1. gaseous Mo(EtCp)(CO)2(NO)⁻, doublet, anion of: dicarbonyl(ethylcyclopentadienyl)(nitrosyl)molybdenum: ωB97X-D3(BJ) Hirshfeld spin population on each carbonyl ligand 0.04, Hirshfeld spin population on the nitrosyl ligand 0.93
2. gaseous FeCl(CO)4, name: tetracarbonylchloroiron: ωB97X-D3(BJ) Hirshfeld spin population on each carbonyl ligand 0.01